With r2SCAN+U, we obtain for Mg3VO4 (P2/c, #13) a modulus of rigidity (G) of 127 GPa and a modulus of elasticity of 306 GPa.